At the r2SCAN ΔSCF level, an O atom (neighbours Zn at 1.89 Å (which has 4 O), In at 2.18 Å (5 O), In at 2.20 Å (5 O), In at 2.24 Å (6 O); 2.63 Å from the defect) at interstitial H (charge -1; as H on metal; nearest metals In at 1.8 Å, In at 2.3 Å, Ga at 3.2 Å, Zn at 3.5 Å and Ga at 3.5 Å) in low-density a-InGaZnO₄ model with ρ = 5.53 g·cm⁻³ (remark: not checked against measurements; a learned potential made the glass; usually not the lowest form at this charge; without the cell's charged background, about 0.2 eV higher per unit of positive charge) shows an O 1s XPS binding energy shift vs. the mean over O atoms in the defect-free film of -0.74 eV.
According to r2SCAN ΔSCF on r2SCAN+rVV10 geometries, an O atom (in C2H4O; bonded to C, and to Si of the surface) of reacted MeCHO (inserted into a surface Si-O bond) on dried a-SiO₂ slab with a free OH coverage of 1.4 nm⁻² and strained Si exposed at the surface (areal coverage of 0.69 per square nanometer) (remark: not checked against measurements; one small patch, and a learned potential made the glass; the surface is metastable, as it has a lower form; other products may be lower) has a core-level O 1s binding-energy shift (relative to O bonded to C in gaseous MeCHO) of -0.48 eV, an initial-state part of the O 1s shift (relative to O bonded to C in gaseous MeCHO) of 0.80 eV and a final-state (screening) part of the O 1s shift (relative to O bonded to C in gaseous MeCHO) of -1.28 eV.